Computed values

Crystal, Space group, System, Functional, DOS near EF (about ±0.2 eV) [states/eV per atom]
Zr2MoSi6, C222, "(001) surface, 13.4 Å film", LDA, 0.438
AgSbSe3, C2/m, -, LDA, 0.532